DFT results

| formula | symmetry | theory | formation energy [eV per atom] |
|---|---|---|---|
| Y2Zn2TaN5 | P21/m | r²SCAN | -1.19 |